Calculated properties

Compound & Space group & System & Functional & Remark & Result \\
\hline
monoclinic gallium oxide & - & complex of a Mg dopant on a Ga site and a Hf dopant on a Ga site, in its lowest form at each charge & DD-r2SCAN & not checked against measurements & relaxation volume (charge 0) 10.7 Å³; slope of the formation energy with tensile biaxial strain in the (001) plane (charge 0) -181 meV/%; slope of the formation energy with tensile strain under uniaxial stress along [100] (charge 0) -44 meV/% \\
H$_2$F$_3$⁻-induced Si–O scission of Si(NH$_2$)(OH)$_2$-OSiH$_3$ (SiON cluster model) in water & - & 3 further explicit waters, etchant at 1 mol/L, associative path & r2SCAN-D4/SMD//B3LYP-D4 & this method missed its lab check; probably overstates the barrier, as another protonated group would leave first & Gibbs energy barrier at 25 °C (largest rise from the reactants or any minimum reached first) 41.0 kJ/mol; log10 of the Eyring rate per bond in s⁻¹ (25 °C, 1 mol/L of etchant) 5.6 \\
baddeleyite-type hafnium oxide & - & complex of a Si dopant on a Hf site and a Si dopant on a Hf site, charge +1, C1 symmetry, local vibrational mode: the highest of 2, mainly a stretch of O-Si & RPBE at r2SCAN's lattice & its lab check passed, but had no case like this & harmonic wavenumber (96-site cell, one k-point) 919 cm-1 \\
MgO (magnesium oxide) & Fm-3m, No. 225 & complex of H at an interstitial site and a Ti dopant on a Mg site, charge +1, C3v symmetry & PBEsol at r2SCAN's lattice & - & bond length H-Ti (at the defect) 1.571 Å \\
β-Si$_3$N$_4$(0001) (6.0 NH$_2$/nm², 6.0 NH/nm²) & - & C atom (in C9H24N3Zr; bonded to 3 H and C; one of 3 alike) of the adsorbed product of the step N-H* + Zr(NEtMe)4 → N-Zr(NEtMe)3* + HNEtMe, coverage 0.67 per nm² & r2SCAN+rVV10 & the product may have lower forms & bond length C-H 1.09 Å; bond length C-C 1.53 Å; height above the adsorbate-free surface's top heavy atom 4.3 Å \\
the transition state of the gas-phase protolysis Ir(hfac)(CO)2 + N2H4 → Ir(NH2NH)(CO)2 + Hhfac & - & singlet path, step 1 of 2; Hhfac: hexafluoroacetylacetone (enol), hfac: hexafluoroacetylacetonate & ωB97X-D3(BJ) & - & magnitude of the imaginary frequency 66 cm-1; total Hirshfeld charge on the first reactant's atoms -0.44 e \\
shorted capacitor of polar (Pca21) Hf0.5Zr0.5O2 (001) on Ti-ended TiN(111) and under Au(111) & - & 8 cation planes thick, ordered alloy, rock-salt TiN and fcc Au strained to fit the film, abrupt single-domain model, polarization counted from cubic fluorite, polarized away from the top interface, planes counted from the interface that the polarization points away from & r2SCAN+rVV10 & not checked against measurements; the film became distorted at an interface & density of states at the Fermi level in cation plane 7 0.034 per eV per cation; density of states at the Fermi level in cation plane 8 0.30 per eV per cation \\
diamond(100)-(2×1), with one H on each dimer atom, after replacing 15.8 H per nm² by Br & - & removal of one surface atom as CBr4(g), 1.01 nm² cell & HSE06//r2SCAN+rVV10 & not checked against measurements; a rebuilt layer, which a real surface needn't reach; an upper bound & removal energy (at the easiest site found, with any ligands taken from the surface) 1.29 eV \\
anatase titanium dioxide & I4$_1$/amd, No. 141 & Mn dopant on a Ti site, net spin 2 μB at charge +1 and 3 μB at charge 0 & HISS & the same atoms are lower as another defect; the spin is unsure; may be a broken-symmetry spin state; such values missed their lab check & relaxation energy (charge +1, from the geometry of charge 0) 1.47 eV; Huang Rhys factor (charge +1, from the geometry of charge 0) 33; effective phonon energy (charge +1, along the +1/0 configuration coordinate) 40 meV; relaxation energy (charge 0, from the geometry of charge +1) 1.53 eV; Huang Rhys factor (charge 0, from the geometry of charge +1) 29; effective phonon energy (charge 0, along the +1/0 configuration coordinate) 49 meV \\
F/W(110) with 14.2 F per nm² added to the bare surface & - & one impact of a neutral 25 eV Ar atom, incident along the normal, aimed at a point 0.1 Å from the highest W atom, on a line that passes 1.27 Å from F 1.6 Å above the top and 1.48 Å from F 1.6 Å above the top, slab at 0 K, depths below the host's highest atom, negative above it & r2SCAN molecular dynamics & one trajectory, not a mean & gain in potential energy (at 55 fs) 9.16 eV; gain in potential energy (at 74 fs) 13.48 eV; gain in potential energy (at 92.6 fs) 14.96 eV; gain in potential energy (at 113.1 fs) 14.00 eV; gain in potential energy (at 154.3 fs) 14.60 eV \\
silicon vacancy (V_Si) in the vicinity of the Si(001)-Al$_2$O$_3$ interface & - & 8.6 Å into the Si from interface 2, the lower (001) face of Si against Al2O3, at a site bonded to 4 Si, Fermi level at the VBM of Si, against Si & DFT (r2SCAN) & one site in one model; not converged with the cell's size; not checked against measurements & formation energy (charge -3) 6.18 eV \\
cyclo[CH$_2$CH$_2$CH$_2$CH$_2$CH$_2$] adsorbed on Al-terminated D0₂₃-ZrAl$_3$(110) & - & - & detailed balance with unit sticking on optB88-vdW//rev-vdW-DF2 & the same calculation in rev-vdW-DF2 missed its lab check on binding energies & log10 of the desorption rate constant in s⁻¹ (200 °C) 10.9; log10 of the desorption rate constant in s⁻¹ (300 °C) 11.6; log10 of the desorption rate constant in s⁻¹ (400 °C) 12.1 \\